{"compound": "CH3CH2CH2CH2* → CH3CH2CH2CH* + H* on Ru(10-11)", "method": "RPBE//rev-vdW-DF2", "remark": "not checked against measurements", "reaction energy with each species adsorbed separately [eV]": -0.53}
{"compound": "MoO(C2H4)Cl2* dissociation into MoOCl2* and C2H4* on Mo(110)", "method": "RPBE//rev-vdW-DF2", "remark": "this method puts whole depositions too far uphill", "reaction energy with each species adsorbed separately [eV]": -0.35}
{"compound": "bare W(110) surface", "system": "reaction TaCl5 → TaCl5* (between the inhibitors) at a full inhibitor layer of (dimethylamino)trimethylsilane (bound by SiMe3(NMe2) → SiC5H14N* + ½ H2; 2.0 per nm²), A = 1.48 nm² per cell", "method": "r2SCAN+rVV10", "remark": "not checked against measurements; the inhibitors move aside, over an unknown barrier", "reaction energy from the separated reactants to the adsorbed products [eV]": -3.51}
{"compound": "amorphous HfO2 with 6.7 OH per nm²", "system": "reaction O-H* + Hf(NMe2)4 → O-Hf(NMe2)3* + HNMe2 (Hf(NMe2)4 = tetrakis(dimethylamido)hafnium) at a full inhibitor layer of hexamethyldisilazane (bound by SiMe3(NHSiMe3) + H* → SiC3H9* + SiC3H11N; 2.5 per nm²), less one molecule per cell,, 1.19 nm² cell", "method": "ωB97M-V//r2SCAN+rVV10", "remark": "not checked against measurements; one patch of a glass that a learned potential made; the separated products may be too high", "ΔE, separated reactants → separated products [eV]": -1.67}
{"compound": "H-terminated Si(110) (one H per surface Si atom)", "system": "etch step (*Si)SiF3 + H2O(g) → *SiH + SiF3(OH)(g) (H2O breaking the last Si-Si back bond; once the site has reacted with 2 HF), simulation cell of 1.25 nm²", "method": "r2SCAN+rVV10", "remark": "not checked against measurements; may include the relief of strain in an etched pit", "E(separated products) − E(separated reactants) [eV]": -2.25, "energy of the adsorbed products relative to the separated reactants [eV]": -2.57, "E_des of the gaseous product [eV]": 0.32}
{"compound": "H-passivated Si(001)-(2×1) with rebonded SB step edges", "system": "reaction H* + H* → H2(g) (recombinative desorption) at two neighbouring rebonded atoms at a step's foot (Ge-H and Ge-H), A = 4.73 nm² per surface cell", "method": "r2SCAN+rVV10", "remark": "not checked against measurements", "ΔE_rxn (separated products) [eV]": 1.69, "ΔE(ads. products), pre-desorption reaction energy [eV]": 1.64, "desorption energy of the volatile product [eV]": 0.04}
{"compound": "(101)-oriented alpha-cristobalite SiO2 with a silanol number of 4.9 OH/nm2 (all single silanols)", "system": "reaction O-SiH2(NHtBu)* + H → O-SiH(NHtBu)* + H2 (hydrogen abstraction by a radical; following O-H* + SiH2(NHtBu)2 → O-SiH2(NHtBu)* + tBuNH2; the grafted Si is bonded to one O of the surface), in-plane supercell area of 1.63 nm²", "method": "r2SCAN+rVV10", "remark": "not checked against measurements", "E(separated products) − E(separated reactants) [eV]": -0.63, "ΔE (separated reactants → adsorbed products, before desorption) [eV]": -0.69, "energy of desorption of the volatile reaction product [eV]": 0.06}
{"compound": "the reaction CO2* → CO* + O* on Si-terminated NiSi2(111)", "method": "RPBE//rev-vdW-DF2", "remark": "not checked against measurements", "reaction energy with each species adsorbed separately [eV]": 0.30}